Simulation summary

* second reaction intermediate (IM2) in the aqueous-phase Al–P scission of the AlP model cluster Al(OH)2(H2O)-PH2 by H3PO4, 3 further explicit waters, etchant at 1 mol/L, a path on which the metal first binds the new group; at this point: with the bond whole and a new group other than water on the metal: ωB97M-V/SMD//B3LYP-D4 Al–P(leaving group) Wiberg bond index 0.81, net atomic charge of the aluminum centre from intrinsic atomic orbitals 1.28 e, IAO charge on the leaving P -0.37 e